First-principles data

DFT (PBE) gives MgO2 (space group Pa-3) an energy relative to the R-3m structure of -66.29 meV/atom.